Calculated properties

At the ωB97X-D3(BJ) level, the GeCl4 + In(CH3)3 → GeCl3CH3 + In(CH3)2Cl ligand-exchange transition state in the gas phase (singlet pathway) shows a Ge···Cl separation in the bond undergoing cleavage of 2.21 Å, a breaking-bond Ge-Cl MBO of 0.82, an In···C separation in the bond undergoing cleavage of 2.27 Å, a breaking-bond In-C MBO of 0.62, a Ge-C distance (forming bond) of 2.54 Å and a forming-bond Ge-C Mayer BO of 0.43.
According to ωB97X-D3(BJ), the reactant complex of the gas-phase ligand exchange CuCl + GeH4 → CuH + GeH3Cl (singlet) has a d(Ge–Cl) for the bond formed by the reaction of 4.47 Å and a Mayer bond order of the Ge–Cl bond formed in the reaction of 0.03.